Calculated properties

With r²SCAN, we obtain for the (11-20) face of Co₂NiAl₃ (No. 156) (4.0 Å film) a surface energy of 1.77 J/m2.
With PBEsol, we obtain for the (010) face of In₃Ga₂As₄Sb (No. 8) (4.2 Å film) an electron affinity of 3.66 eV.